{"formula": "Sr3Al2SnGe", "sg": "Imm2", "xc": "SevenNet-l3i5 (machine-learned potential)", "bulk modulus [GPa]": 34}
{"formula": "FePd2Cu", "sg": "P4/mmm", "case": "[001] axis strained uniaxially by -1.5%", "xc": "DFT (r2SCAN)", "net moment [μB per atom]": 0.94}
{"formula": "MgZn5SSe5", "sg": "Pm", "xc": "DFT-PBEsol", "remark": "without LO-TO splitting", "top optical phonon [cm⁻¹]": 341}
{"formula": "Ge8SiC", "sg": "Imm2", "xc": "DFT (r2SCAN)", "volume [Å³ per atom]": 20.1}
{"formula": "In2Ga5P3Sb4", "sg": "R3m", "xc": "HISS", "computed band gap [eV]": 0.29}
{"formula": "titanium mononitride (TiN)", "xc": "BEEF-vdW", "density of states within about 0.4 eV of the Fermi level [states/eV per atom]": 0.439}
{"formula": "NaKPdH2", "sg": "I4mm", "xc": "PET-OMAD-S (machine-learned potential)", "bulk modulus [GPa]": 19}
{"formula": "YGe3", "sg": "Cmcm", "xc": "rev-vdW-DF2", "density of states within about 0.2 eV of the Fermi level [states/eV per atom]": 0.335}